First-principles data

At the PET-MAD-S 1.6 (machine-learned potential) level, Cu5AuAg2In6Sn2 (Fmm2) shows an enthalpy of formation of 0.03 eV per atom.
At the MS-PBEl level, Cd2PbGeP4 (I-4) shows an enthalpy of formation of 0.02 eV per atom.
According to DFT-LDA, Si11Ge (C2) (remark: doubtful: it includes the strain energy of another functional's geometry) has an enthalpy of formation of 0.14 eV per atom.
According to optPBE-vdW, MoW3Si4Ge4 (Immm) (remark: doubtful: it includes the strain energy of another functional's geometry) has an enthalpy of formation of -0.03 eV per atom.
At the rVV10 level, a sheet of Hf2ZrTaS8 (C2/m) (1 layer) shows an enthalpy of formation of -1.44 eV per atom.
At the DFT-LDA level, MoPtNi2 (I4/mmm) (remark: doubtful: it includes the strain energy of another functional's geometry) shows an enthalpy of formation of -0.16 eV per atom.
At the HSE06 hybrid DFT level, RuZn6 (Fm-3m) shows an enthalpy of formation of -0.17 eV per atom.
According to PET-OMat-S (machine-learned potential), Na4Cd4P2BiSb (Pm) has an enthalpy of formation of -0.25 eV per atom.
At the r2SCAN meta-GGA level, CuSn2 (Fm-3m) shows an enthalpy of formation of 0.10 eV per atom.
At the r2SCAN meta-GGA level, a 2D sheet of Hf2Zr3Se4Te6 (Cm) (1 layer) (remark: doubtful: it includes the strain energy of another functional's geometry) shows an enthalpy of formation of -1.22 eV per atom.
At the WC level, TaNb3B4 (Pm-3m) (remark: doubtful: it includes the strain energy of another functional's geometry) shows an enthalpy of formation of -0.64 eV per atom.
At the HSE06 hybrid DFT level, Y3Pt2Ni (P2_1/m) (remark: doubtful: it includes the strain energy of another functional's geometry) shows an enthalpy of formation of -1.08 eV per atom.
At the r2SCAN+SOC level, Ta3Pd (Cmmm) (remark: doubtful: it includes the strain energy of another functional's geometry) shows an enthalpy of formation of -0.15 eV per atom.
According to WC, Co2PtNi4 (Imm2) (remark: doubtful: it includes the strain energy of another functional's geometry) has an enthalpy of formation of -0.01 eV per atom.
At the r2SCAN meta-GGA level, Sn6SiGe3 (R3m) shows an enthalpy of formation of 0.07 eV per atom.
According to HSE06 hybrid DFT, HfFe2Ni3 (Imm2) has an enthalpy of formation of -0.21 eV per atom.
At the DFT (PBEsol) level, Ta5Mo2 (R-3m) shows an enthalpy of formation of -0.11 eV per atom.
At the DFT (PBEsol) level, SrAl2S4 (I422) shows an enthalpy of formation of -1.46 eV per atom.
According to r2SCAN+D3(BJ)-ATM, SrCuZn2Ga (Imm2) has an enthalpy of formation of -0.26 eV per atom.
At the DFT (PBEsol) level, Cu2ZrS3 (C2/m) shows an enthalpy of formation of -0.93 eV per atom.
At the vdW-DF-C09 level, AuAg4 (R-3m) (remark: doubtful: it includes the strain energy of another functional's geometry) shows an enthalpy of formation of -0.01 eV per atom.
According to HSE06 hybrid DFT, Mn2Ga2Se5 (P-3m1) (remark: not the ground state; doubtful: it includes the strain energy of another functional's geometry) has an enthalpy of formation of -0.84 eV per atom.
At the optB86b-vdW level, Ru2IrCo2 (R3m) (remark: doubtful: it includes the strain energy of another functional's geometry) shows an enthalpy of formation of 0.15 eV per atom.
At the PET-MAD-S 1.6 (machine-learned potential) level, In4Ag3AuAs8 (P-1) (remark: doubtful: it relaxed to a cell whose proportions differ from the given one's by over 8%) shows an enthalpy of formation of -0.03 eV per atom.